Simulation summary

Within DFT-PBEsol, Y2MoNbSi2 in P-4m2 (remark: doubtful: two programs disagree under PBEsol) is found to have a net spin moment of 0.12 μB per atom. Within WC, cubic SRO is found to have a net spin moment of 0.38 μB per atom. Experiment gives SrRuO3 (orthorhombic) a saturation moment per atom of 0.28 μB (low temperature). Within PBEsol+SOC, BaFeSeO6 in P312 (lattice fixed to that of BaFeTeO6) (remark: doubtful) is found to have a net spin moment of 0.22 μB per atom. Within DFT-PBEsol, NbCo2Ni in P4/mmm is found to have a net spin moment of 0.19 μB per atom. Within r2SCAN+SOC, MnRh2Al3 in P4/mmm is found to have a net spin moment of 0.41 μB per atom. HfV2S2Se4 in P3m1 was studied in r2SCAN+rVV10, where its net spin moment equals 0.23 μB per atom. Within rMS-RPBEl, V4SiTe8 in F-43m is found to have a net spin moment of 0.32 μB per atom. CoPt8 in I4/mmm (+1.5% biaxial strain parallel to (001)) was studied in TM, where its net spin moment equals 0.41 μB per atom. ZrMn3CoCu in R3m was studied in DFT-PBEsol, where its net spin moment equals 0.23 μB per atom. MnAu5 in P-62m was studied in MS-PBEl, where its net spin moment equals 0.75 μB per atom. FeAuNi in I4mm was studied in DFT-PBEsol, where its net spin moment equals 1.12 μB per atom. Mg2Co3Ga in R-3m (+2% (0001) biaxial strain, out-of-plane dimension fixed) was studied in r2SCAN+rVV10, where its net spin moment equals 0.71 μB per atom. CaMn2Si2N in I4/mmm was studied in MS2 (remark: not the ground state), where its net spin moment equals 0.71 μB per atom. Within DFT-PBEsol, CsNdS2 in P6_3/mmc (+3% (0001) biaxial strain, out-of-plane dimension fixed) is found to have a net spin moment of 0.75 μB per atom. Within DFT (LDA), Cd2MnI5Cl in Cm (uniaxial strain ε = +1.5% along [100]) is found to have a net spin moment of 0.56 μB per atom. Within mBEEF, CoNi2Ga in P4/mmm (on the lattice of PtNi2Ga) is found to have a net spin moment of 0.56 μB per atom. Within r2SCAN+rVV10, MnNi3Ga2 in P-3m1 (+1.5% biaxial strain in the (0001) plane) is found to have a net spin moment of 0.77 μB per atom. MoCd4 in Im-3m was studied in HISS, where its net spin moment equals 0.80 μB per atom. TiBiS2 in P-6m2 ([11-20]–[0001] shear strain: +5.4%) was studied in r2SCAN+SOC, where its net spin moment equals 0.21 μB per atom. Within OFR2, FePt2Ni in P4/mmm is found to have a net spin moment of 1.19 μB per atom. Ba2HoSbO6 in Fm-3m was studied in DFT-r2SCAN (remark: not the ground state), where its net spin moment equals 0.40 μB per atom. Within HISS, YFe2Zn in R3m (remark: doubtful: it relaxed to a cell whose proportions differ from the given one's by over 8%) is found to have a net spin moment of 1.26 μB per atom. GdTeSe2O in P4/nmm (on the lattice of LaTeSe2O) was studied in DFT-PBEsol, where its net spin moment equals 1.40 μB per atom. Sr2Cu2NiO2Se2 in I4/mmm was studied in DFT-PBEsol, where its net spin moment equals 0.02 μB per atom.